Simulation summary

HSE predicts that the point defect Co<sub>Hf</sub> in hafnium silicate [I4<sub>1</sub>/amd, tetragonal] (charge -1, spin 2, about C2v symmetry, nucleus: Co with 6 O at 2.03 to 2.12 Å, part of the defect and with the most spin) (remark: transition-metal guests' couplings missed their lab check; the orbital term is left out, and may be large) has a ⁵⁹Co HFC principal value A<sub>ii</sub> of least magnitude of -76.1 MHz, a cobalt-59 hyperfine coupling tensor eigenvalue with the second-largest absolute value of -213 MHz, a cobalt-59 hyperfine interaction tensor eigenvalue of greatest magnitude of -224 MHz and a core contribution to the ⁵⁹Co Fermi-contact hyperfine constant of -215 MHz.
HSE gives the point defect Co<sub>Hf</sub> in ordered Hf<sub>0.5</sub>Zr<sub>0.5</sub>O<sub>2</sub> [Pc, monoclinic] (polar orthorhombic phase, Hf and Zr in alternate (001) planes, charge +1, spin 1, about C1 symmetry, nucleus: Co with 6 O at 1.85 to 1.95 Å, part of the defect and with the most spin) (remark: transition-metal guests' couplings missed their lab check; a lower, rearranged state exists; the ground state is unsure; the orbital term is left out, and may be large) a ⁵⁹Co HFC principal value A<sub>ii</sub> of least magnitude of 8.27 MHz, a cobalt-59 hyperfine coupling tensor eigenvalue with the second-largest absolute value of -23.3 MHz, a cobalt-59 hyperfine interaction tensor eigenvalue of greatest magnitude of -217 MHz and a core contribution to the ⁵⁹Co Fermi-contact hyperfine constant of -149 MHz.